DFT results

Task: estimate the r²SCAN+rVV10 result for the etch step (*O)2SiF2 + HF(g) → (*O)SiF3 + *OH (HF breaking the Si-O back bond; once the site has reacted with 1 HF) on a-SiO2 slab carrying 1.4 free OH per nm² of surface (Si center, neighbors before reaction F (1.58 Å), F (1.58 Å), O (1.59 Å) and O (1.60 Å), scission of the 1.60 Å bond, 1.45 nm² cell) (remark: one patch of a glass that a learned potential made; one site of one small amorphous model; the surface is metastable, as it has a lower form; charges from the smooth valence density).
Answer: total Bader charge of the gas-derived atoms at the transition state -0.09 e and total Bader charge of the gas-derived atoms in the adsorbed product state -0.17 e